Calculated properties

| formula | system | theory | remark | most stable defect charge state with the Fermi energy at the top of the silicon valence band [e] | q at E_F = E_CBM of Si [e] |
|---|---|---|---|---|---|
| interstitial H near the interfaces of the HfO2/SiO2 stack on Si(001) | depth 2.0 Å into a-HfO2 from the second SiO2–HfO2 interface (interface 3), q = +1: 1 O neighbours, q = -1: 2 Hf neighbours | r2SCAN | one site in one model; shallow levels aren't counted; its depth differs with its charge | 1 | -1 |